Computed values

Q: What does r2SCAN+rVV10 give for tetragonal (P42/nmc) HfO2 with Sr on 6.25% of the cation sites and Nb on 12.5% of the cation sites (stress-free, one quasi-random Hf26Nb4Sr2O64 cell) (remark: not checked against measurements; the tetragonal cell is distorted, and is tetragonal only on average)?
A: The shortest pseudocubic lattice parameter is 5.067 angstrom, the pseudocubic lattice parameter b_pc, with a_pc ≤ b_pc ≤ c_pc is 5.092 angstrom and the longest pseudocubic axis is 5.290 angstrom.

Task: estimate the DFT-LDA result for monoclinic (P21/c) Hf0.5Zr0.5O2 with La on 12.5% of the cation sites and Mo on 6.25% of the cation sites (stress-free, one quasi-random Hf13Zr13La4Mo2O64 cell) (remark: not checked against measurements; the monoclinic phase is strongly distorted).
Answer: shortest pseudocubic lattice parameter 5.124 angstrom, pseudocubic lattice parameter b_pc, with a_pc ≤ b_pc ≤ c_pc 5.158 angstrom and longest pseudocubic axis 5.378 angstrom

Q: What does r2SCAN+rVV10 give for orthorhombic antipolar Hf0.5Zr0.5O2 (space group No. 61, Pbca) containing titanium on 12.5% of its cation sites (film constrained in plane to the (001) net of the polar phase, biaxially strained by 0%, own lowest-energy orientation, alloy modeled by one Hf14Zr14Ti4O64 SQS) (remark: not checked against measurements)?
A: The shortest pseudocubic lattice parameter is 4.971 angstrom, the pseudocubic lattice parameter b_pc, with a_pc ≤ b_pc ≤ c_pc is 4.996 angstrom and the longest pseudocubic axis is 5.236 angstrom.

Q: What does DFT (PBEsol) give for Hf0.5Zr0.5O2:Gd (Pca2₁, 12.5% cation-site substitution, 3.12% of O sites vacant for charge balance) (film constrained in plane to the (001) net of the polar phase, biaxially strained by 0%, own lowest-energy orientation, alloy modeled by one Hf14Zr14Gd4O62 SQS) (remark: not checked against measurements)?
A: The shortest pseudocubic lattice parameter is 5.080 angstrom, the pseudocubic lattice parameter b_pc, with a_pc ≤ b_pc ≤ c_pc is 5.129 angstrom and the longest pseudocubic axis is 5.257 angstrom.

Q: What does hybrid DFT (HSE06) give for yttrium and tungsten co-doped ZrO2, monoclinic P21/c polymorph, 6.25% and 3.12% of cation sites respectively (relaxed lattice parameters and positions (zero stress), one Zr29Y2WO64 SQS, no configurational averaging) (remark: not checked against measurements)?
A: The shortest pseudocubic lattice parameter is 5.162 angstrom, the pseudocubic lattice parameter b_pc, with a_pc ≤ b_pc ≤ c_pc is 5.203 angstrom and the longest pseudocubic axis is 5.338 angstrom.

Task: estimate the DFT (PBEsol) result for gadolinium-doped Hf0.75Zr0.25O2, monoclinic P21/c polymorph, 12.5% cation-site substitution, 3.12% of O sites vacant as compensation (relaxed lattice parameters and positions (zero stress), one Hf21Zr7Gd4O62 SQS, no configurational averaging) (remark: not checked against measurements).
Answer: shortest pseudocubic lattice parameter 5.159 angstrom, pseudocubic lattice parameter b_pc, with a_pc ≤ b_pc ≤ c_pc 5.211 angstrom and longest pseudocubic axis 5.313 angstrom

Task: estimate the r2SCAN+rVV10 result for antipolar orthorhombic (Pbca) Hf0.5Zr0.5O2 with Sc on 12.5% of the cation sites and W on 6.25% of the cation sites (stress-free, one quasi-random Hf13Zr13Sc4W2O64 cell) (remark: not checked against measurements).
Answer: shortest pseudocubic lattice parameter 4.995 angstrom, pseudocubic lattice parameter b_pc, with a_pc ≤ b_pc ≤ c_pc 5.052 angstrom and longest pseudocubic axis 5.222 angstrom

Task: estimate the DFT-LDA result for aluminum and vanadium co-doped HfO2, antipolar orthorhombic phase (Pbca), at 6.25% and 6.25% of cation sites, respectively (relaxed lattice parameters and positions (zero stress), one Hf28Al2V2O64 SQS, no configurational averaging) (remark: not checked against measurements).
Answer: shortest pseudocubic lattice parameter 4.900 angstrom, pseudocubic lattice parameter b_pc, with a_pc ≤ b_pc ≤ c_pc 4.971 angstrom and longest pseudocubic axis 5.131 angstrom

Q: What does DFT (r2SCAN) give for antipolar o-Hf0.5Zr0.5O2 (Pbca) (film constrained in plane to the (011) net of the polar phase, biaxially strained by -3%, own lowest-energy orientation, alloy modeled by one Hf16Zr16O64 SQS) (remark: not checked against measurements)?
A: The shortest pseudocubic lattice parameter is 5.035 angstrom, the pseudocubic lattice parameter b_pc, with a_pc ≤ b_pc ≤ c_pc is 5.066 angstrom and the longest pseudocubic axis is 5.109 angstrom.

Task: estimate the r2SCAN+rVV10 result for orthorhombic antipolar Hf0.5Zr0.5O2 (space group No. 61, Pbca) containing cerium on 12.5% of its cation sites (film constrained in plane to the (111) net of the polar phase, biaxially strained by 0%, own lowest-energy orientation, alloy modeled by one Hf14Zr14Ce4O64 SQS) (remark: not checked against measurements).
Answer: shortest pseudocubic lattice parameter 5.085 angstrom, pseudocubic lattice parameter b_pc, with a_pc ≤ b_pc ≤ c_pc 5.125 angstrom and longest pseudocubic axis 5.278 angstrom

Task: estimate the DFT (r2SCAN) result for barium and tantalum co-doped Hf0.5Zr0.5O2, antipolar orthorhombic phase (Pbca), at 6.25% and 12.5% of cation sites, respectively (relaxed lattice parameters and positions (zero stress), one Hf13Zr13Ta4Ba2O64 SQS, no configurational averaging) (remark: not checked against measurements).
Answer: shortest pseudocubic lattice parameter 5.059 angstrom, pseudocubic lattice parameter b_pc, with a_pc ≤ b_pc ≤ c_pc 5.115 angstrom and longest pseudocubic axis 5.283 angstrom

Task: estimate the DFT (r2SCAN) result for monoclinic (P21/c) ZrO2 with Eu on 6.25% of the cation sites and compensating vacancies on 1.56% of the O sites (stress-free, one quasi-random Zr30Eu2O63 cell) (remark: not checked against measurements).
Answer: shortest pseudocubic lattice parameter 5.195 angstrom, pseudocubic lattice parameter b_pc, with a_pc ≤ b_pc ≤ c_pc 5.234 angstrom and longest pseudocubic axis 5.364 angstrom

Task: estimate the r2SCAN+rVV10 result for (Al,V)-codoped HfO2 in the non-polar Pbcn phase, with Al on 9.38% and V on 9.38% of cation sites (relaxed lattice parameters and positions (zero stress), one Hf26Al3V3O64 SQS, no configurational averaging) (remark: not checked against measurements).
Answer: shortest pseudocubic lattice parameter 4.827 angstrom, pseudocubic lattice parameter b_pc, with a_pc ≤ b_pc ≤ c_pc 5.109 angstrom and longest pseudocubic axis 5.645 angstrom

Task: estimate the r2SCAN+rVV10 result for cation-codoped polar orthorhombic HfO2 containing Y (6.25% of cation sites) and Nb (6.25% of cation sites) (film constrained in plane to the (001) net of the polar phase, biaxially strained by 0%, own lowest-energy orientation, alloy modeled by one Hf28Y2Nb2O64 SQS) (remark: not checked against measurements).
Answer: shortest pseudocubic lattice parameter 5.030 angstrom, pseudocubic lattice parameter b_pc, with a_pc ≤ b_pc ≤ c_pc 5.056 angstrom and longest pseudocubic axis 5.240 angstrom

Q: What does DFT-LDA give for ZrO2:V,N (P21/c monoclinic) with 3.12% cation-site V and 1.56% anion-site N (relaxed lattice parameters and positions (zero stress), one Zr31VO63N SQS, no configurational averaging) (remark: not checked against measurements)?
A: The shortest pseudocubic lattice parameter is 5.080 angstrom, the pseudocubic lattice parameter b_pc, with a_pc ≤ b_pc ≤ c_pc is 5.170 angstrom and the longest pseudocubic axis is 5.235 angstrom.

Task: estimate the DFT (r2SCAN) result for HfO2 in the tetragonal P42/nmc structure with Ba replacing 6.25% of the cations, charge-balanced by vacancies on 3.12% of the O sites (film constrained in plane to the (111) net of the polar phase, biaxially strained by +2%, own lowest-energy orientation, alloy modeled by one Hf30Ba2O62 SQS) (remark: not checked against measurements; the tetragonal cell is distorted, and is tetragonal only on average).
Answer: shortest pseudocubic lattice parameter 5.144 angstrom, pseudocubic lattice parameter b_pc, with a_pc ≤ b_pc ≤ c_pc 5.144 angstrom and longest pseudocubic axis 5.288 angstrom

Q: What does DFT-LDA give for non-polar orthorhombic (Pbcn) HfO2 with Al on 6.25% of the cation sites and Nb on 6.25% of the cation sites (clamped to the polar phase's (001) plane at 0% biaxial strain, in its own lowest orientation, one quasi-random Hf28Al2Nb2O64 cell) (remark: not checked against measurements)?
A: The shortest pseudocubic lattice parameter is 4.941 angstrom, the pseudocubic lattice parameter b_pc, with a_pc ≤ b_pc ≤ c_pc is 5.179 angstrom and the longest pseudocubic axis is 5.507 angstrom.

Q: What does DFT (PBEsol) give for (Sc, H)-codoped Pbcn HfO2 with 6.25% of the cations replaced by Sc and 3.12% of the anions by H (relaxed lattice parameters and positions (zero stress), one Hf30Sc2O62H2 SQS, no configurational averaging) (remark: not checked against measurements)?
A: The shortest pseudocubic lattice parameter is 4.907 angstrom, the pseudocubic lattice parameter b_pc, with a_pc ≤ b_pc ≤ c_pc is 5.198 angstrom and the longest pseudocubic axis is 5.703 angstrom.

Q: What does DFT (PBEsol) give for non-polar orthorhombic (Pbcn) Hf0.5Zr0.5O2 with Sc on 6.25% of the cation sites and H on 3.12% of the anion sites (stress-free, one quasi-random Hf15Zr15Sc2O62H2 cell) (remark: not checked against measurements)?
A: The shortest pseudocubic lattice parameter is 4.951 angstrom, the pseudocubic lattice parameter b_pc, with a_pc ≤ b_pc ≤ c_pc is 5.193 angstrom and the longest pseudocubic axis is 5.673 angstrom.

Task: estimate the DFT (PBEsol) result for non-polar orthorhombic (Pbcn) HfO2 with La on 12.5% of the cation sites and compensating vacancies on 3.12% of the O sites, with the dopants filling adjacent cation planes in turn, normal to the polar phase's b axis (unstrained Hf28La4O62 supercell) (remark: not checked against measurements).
Answer: shortest pseudocubic lattice parameter 5.075 angstrom, pseudocubic lattice parameter b_pc, with a_pc ≤ b_pc ≤ c_pc 5.170 angstrom and longest pseudocubic axis 5.544 angstrom

Q: What does r2SCAN+rVV10 give for antipolar orthorhombic (Pbca) ZrO2 with Ga on 6.25% of the cation sites and compensating vacancies on 1.56% of the O sites (clamped to the polar phase's (111) plane at -1% biaxial strain, in its own lowest orientation, one quasi-random Zr30Ga2O63 cell) (remark: not checked against measurements)?
A: The shortest pseudocubic lattice parameter is 5.006 angstrom, the pseudocubic lattice parameter b_pc, with a_pc ≤ b_pc ≤ c_pc is 5.064 angstrom and the longest pseudocubic axis is 5.224 angstrom.

Task: estimate the DFT (PBEsol) result for Gd-doped antipolar orthorhombic Pbca ZrO2 with 12.5% Gd on the cation sites and 3.12% charge-compensating O vacancies on the O sites (film constrained in plane to the (001) net of the polar phase, biaxially strained by -2%, own lowest-energy orientation, alloy modeled by one Zr28Gd4O62 SQS) (remark: not checked against measurements).
Answer: shortest pseudocubic lattice parameter 4.997 angstrom, pseudocubic lattice parameter b_pc, with a_pc ≤ b_pc ≤ c_pc 5.173 angstrom and longest pseudocubic axis 5.296 angstrom

Task: estimate the r2SCAN+rVV10 result for antipolar orthorhombic (Pbca) Hf0.5Zr0.5O2 with Se on 6.25% of the anion sites (relaxed lattice parameters and positions (zero stress), one Hf16Zr16O60Se4 SQS, no configurational averaging) (remark: not checked against measurements; the antipolar phase is strongly distorted).
Answer: shortest pseudocubic lattice parameter 5.115 angstrom, pseudocubic lattice parameter b_pc, with a_pc ≤ b_pc ≤ c_pc 5.129 angstrom and longest pseudocubic axis 5.318 angstrom

Q: What does DFT-LDA give for Ba-doped antipolar orthorhombic Pbca ZrO2 with 6.25% Ba on the cation sites and 3.12% charge-compensating O vacancies on the O sites (film constrained in plane to the (001) net of the polar phase, biaxially strained by 0%, own lowest-energy orientation, alloy modeled by one Zr30Ba2O62 SQS) (remark: not checked against measurements)?
A: The shortest pseudocubic lattice parameter is 5.012 angstrom, the pseudocubic lattice parameter b_pc, with a_pc ≤ b_pc ≤ c_pc is 5.082 angstrom and the longest pseudocubic axis is 5.254 angstrom.

Q: What does r2SCAN+rVV10 give for tetragonal (P42/nmc) ZrO2 with Sr on 6.25% of the cation sites and W on 6.25% of the cation sites (stress-free, one quasi-random Zr28Sr2W2O64 cell) (remark: not checked against measurements)?
A: The shortest pseudocubic lattice parameter is 5.111 angstrom, the pseudocubic lattice parameter b_pc, with a_pc ≤ b_pc ≤ c_pc is 5.128 angstrom and the longest pseudocubic axis is 5.239 angstrom.

Q: What does r2SCAN+rVV10 give for Ga-doped antipolar orthorhombic Pbca ZrO2 with 12.5% Ga on the cation sites and 3.12% charge-compensating O vacancies on the O sites (film constrained in plane to the (111) net of the polar phase, biaxially strained by 0%, own lowest-energy orientation, alloy modeled by one Zr28Ga4O62 SQS) (remark: not checked against measurements)?
A: The shortest pseudocubic lattice parameter is 5.022 angstrom, the pseudocubic lattice parameter b_pc, with a_pc ≤ b_pc ≤ c_pc is 5.072 angstrom and the longest pseudocubic axis is 5.243 angstrom.

Task: estimate the DFT (PBEsol) result for tetragonal Hf0.5Zr0.5O2 in P42/nmc with Sr at 3.12% of the cation sites, compensating O vacancies at 1.56% and non-compensating O vacancies at 1.56% of the O sites (relaxed lattice parameters and positions (zero stress), one Zr16Hf15SrO62 SQS, no configurational averaging) (remark: not checked against measurements; the tetragonal cell is distorted, and is tetragonal only on average).
Answer: shortest pseudocubic lattice parameter 5.087 angstrom, pseudocubic lattice parameter b_pc, with a_pc ≤ b_pc ≤ c_pc 5.090 angstrom and longest pseudocubic axis 5.150 angstrom

Q: What does DFT (PBEsol) give for lanthanum and tantalum co-doped ZrO2, antipolar orthorhombic phase (Pbca), at 6.25% and 6.25% of cation sites, respectively (film constrained in plane to the (001) net of the polar phase, biaxially strained by 0%, own lowest-energy orientation, alloy modeled by one Zr28La2Ta2O64 SQS) (remark: not checked against measurements)?
A: The shortest pseudocubic lattice parameter is 5.058 angstrom, the pseudocubic lattice parameter b_pc, with a_pc ≤ b_pc ≤ c_pc is 5.086 angstrom and the longest pseudocubic axis is 5.276 angstrom.

Q: What does r2SCAN+rVV10 give for HfO2:La (Pca2₁, 6.25% cation-site substitution, 1.56% of O sites vacant for charge balance) (film constrained in plane to the (111) net of the polar phase, biaxially strained by -2%, own lowest-energy orientation, alloy modeled by one Hf30La2O63 SQS) (remark: not checked against measurements)?
A: The shortest pseudocubic lattice parameter is 5.028 angstrom, the pseudocubic lattice parameter b_pc, with a_pc ≤ b_pc ≤ c_pc is 5.063 angstrom and the longest pseudocubic axis is 5.220 angstrom.

Task: estimate the r2SCAN+rVV10 result for t-phase ZrO2 (space group P42/nmc) with 6.25 cation% Sr and 12.5 cation% Ta (relaxed lattice parameters and positions (zero stress), one Zr26Ta4Sr2O64 SQS, no configurational averaging) (remark: not checked against measurements; the tetragonal cell is distorted, and is tetragonal only on average).
Answer: shortest pseudocubic lattice parameter 5.096 angstrom, pseudocubic lattice parameter b_pc, with a_pc ≤ b_pc ≤ c_pc 5.121 angstrom and longest pseudocubic axis 5.314 angstrom

Task: estimate the DFT-LDA result for antipolar orthorhombic (Pbca) ZrO2 (clamped to the polar phase's (011) plane at -3% biaxial strain, in its own lowest orientation) (remark: not checked against measurements).
Answer: shortest pseudocubic lattice parameter 5.007 angstrom, pseudocubic lattice parameter b_pc, with a_pc ≤ b_pc ≤ c_pc 5.020 angstrom and longest pseudocubic axis 5.057 angstrom

Task: estimate the DFT-LDA result for holmium-doped ZrO2, monoclinic P21/c polymorph, 12.5% cation-site substitution, 3.12% of O sites vacant as compensation (relaxed lattice parameters and positions (zero stress), one Zr28Ho4O62 SQS, no configurational averaging) (remark: not checked against measurements).
Answer: shortest pseudocubic lattice parameter 5.133 angstrom, pseudocubic lattice parameter b_pc, with a_pc ≤ b_pc ≤ c_pc 5.187 angstrom and longest pseudocubic axis 5.273 angstrom